We ran DFT (r2SCAN) on the O_C–N_C pair in C (Fd-3m, cubic) (charge -1, Cs symmetry) and found that its interatomic distance d_O–C from the defect O, averaged over 2 adjacent C atoms is 1.370 Å, its interatomic distance d_N–C from the defect N, averaged over 3 adjacent C atoms is 1.446 Å and its total magnetic moment (spin contribution) is 0 μ_B.